First-principles data

Q: What does HSE06@PBE give for ordered InGa0.5Al0.5O3 in P-6m2 (uniaxial [0001] strain of +2.25%)?
A: The calculated energy gap is 3.37 eV.

Task: estimate the r2SCAN meta-GGA result for SnNi4Lu in F-43m ((001) plane strained biaxially by +1.5%).
Answer: calculated energy gap 0.00 eV

Q: What does HSE06@PBE give for BiBr3 in P-3?
A: The calculated energy gap is 3.55 eV.

Q: What does GFN1-xTB (tight binding) give for ordered Ge0.125Si0.875C in P3m1?
A: The calculated energy gap is 2.53 eV.